Computed values

Mn3RhAl4 (P2/m) by r2SCAN + SOC => MAE per unit volume 0.16 MJ/m³, magneto-crystalline anisotropy energy E<sub>MCA</sub> 0.036 meV per magnetic atom
VFe14Co (Cmmm) by r2SCAN + SOC => MAE per unit volume 0.040 MJ/m³, magneto-crystalline anisotropy energy E<sub>MCA</sub> 0.0029 meV per magnetic atom
RuFeYB<sub>2</sub> (I-4m2, #119) by r2SCAN + SOC => MAE per unit volume 1.82 MJ/m³, magneto-crystalline anisotropy energy E<sub>MCA</sub> 0.74 meV per magnetic atom, magnetocrystalline anisotropy field μ₀H_A 12 T, magnetic hardness parameter 3.97, BH_max limit 29 kJ/m³
Hf4FeCu (P4/mmm) by r2SCAN + SOC => MAE per unit volume 2.80 MJ/m³, magneto-crystalline anisotropy energy E<sub>MCA</sub> 1.9 meV per magnetic atom
PbCdMn2F8 (Cmmm) by r2SCAN + SOC => MAE per unit volume 0.036 MJ/m³, magneto-crystalline anisotropy energy E<sub>MCA</sub> 0.021 meV per magnetic atom
AlCr<sub>2</sub>C (R-3m, #166) by r2SCAN + SOC => MAE per unit volume -0.15 MJ/m³, magneto-crystalline anisotropy energy E<sub>MCA</sub> -0.023 meV per magnetic atom
GaCr<sub>6</sub>Si (Pm-3, #200) by r2SCAN + SOC => MAE per unit volume -0.029 MJ/m³, magneto-crystalline anisotropy energy E<sub>MCA</sub> -0.0030 meV per magnetic atom
Mn5Rh6As (Immm) by r2SCAN + SOC => MAE per unit volume 0.10 MJ/m³, magneto-crystalline anisotropy energy E<sub>MCA</sub> 0.022 meV per magnetic atom
Ni<sub>2</sub>Cr (C2/m, #12) by r2SCAN + SOC => MAE per unit volume 0.27 MJ/m³, magneto-crystalline anisotropy energy E<sub>MCA</sub> 0.057 meV per magnetic atom
Ni<sub>6</sub>CoTa (P4/mmm, #123) by r2SCAN + SOC => MAE per unit volume -0.70 MJ/m³, magneto-crystalline anisotropy energy E<sub>MCA</sub> -0.39 meV per magnetic atom
Pt<sub>4</sub>PdCo<sub>4</sub> (I4/mmm, #139) by r2SCAN + SOC => MAE per unit volume 2.95 MJ/m³, magneto-crystalline anisotropy energy E<sub>MCA</sub> 0.56 meV per magnetic atom, magnetocrystalline anisotropy field μ₀H_A 8.1 T, magnetic hardness parameter 2.11, BH_max limit 166 kJ/m³
KNaMoBr6 (P-31c) by r2SCAN + SOC => MAE per unit volume -2.86 MJ/m³, magneto-crystalline anisotropy energy E<sub>MCA</sub> -5.3 meV per magnetic atom
Pt<sub>2</sub>Ni<sub>5</sub>Fe<sub>4</sub> (C2/m, #12) by r2SCAN + SOC => MAE per unit volume 0.13 MJ/m³, magneto-crystalline anisotropy energy E<sub>MCA</sub> 0.012 meV per magnetic atom
Ti<sub>3</sub>MgS<sub>6</sub> (P-3m1, #164) by r2SCAN + SOC => MAE per unit volume -0.026 MJ/m³, magneto-crystalline anisotropy energy E<sub>MCA</sub> -0.015 meV per magnetic atom
Ga<sub>4</sub>Co<sub>5</sub>Ge (P4/mmm, #123) by r2SCAN + SOC => MAE per unit volume 0.054 MJ/m³, magneto-crystalline anisotropy energy E<sub>MCA</sub> 0.0079 meV per magnetic atom
CoFeScB<sub>2</sub> (I-4m2, #119) by r2SCAN + SOC => MAE per unit volume 0.83 MJ/m³, magneto-crystalline anisotropy energy E<sub>MCA</sub> 0.13 meV per magnetic atom, magnetocrystalline anisotropy field μ₀H_A 3.5 T, magnetic hardness parameter 1.69, BH_max limit 72 kJ/m³